Calculated properties

[r2SCAN meta-GGA] m-hafnia, Zr–vacancy complex (Zr(Hf)–V(O)), on the O site with 3 Hf neighbours at a mean 2.08 Å, net spin 0 μB at charge +2 and 1 μB at charge +1 (remark: the host also self-traps holes; such energies were too low in their lab check): vertical transition energy for radiative hole capture, initial charge state +1 = 1.63 eV, Franck-Condon photoionization energy for hole release from charge +2 = 3.90 eV